Calculated properties

r²SCAN run on Zr5CN4 [R-3m] finished: mean Zr Bader volume = 11.5 Å³, mean C Bader volume = 14.0 Å³, mean N Bader volume = 12.8 Å³
r²SCAN run on Mg2Ag5Zn5 [C2/m] finished: width of the energy range where the principal components of Re ε differ in sign = 0.00 eV, average interband contribution to Im(ε) in the 800–2500 nm range = 38
r²SCAN run on TaCu2 [P6/mmm] finished: C11 = 342 GPa, C12 = 120 GPa, C13 = 102 GPa, C33 = 401 GPa, C44 = 55.2 GPa
r²SCAN run on Ga2AlCrSe6 [C2/c] finished: valence-band separation Ev1 − Ev2 within the VBM spin channel = 0.00 eV